DFT results

## orthorhombic K2TlAgH4 (#44)
HSE results
electron band mass: 0.47 m₀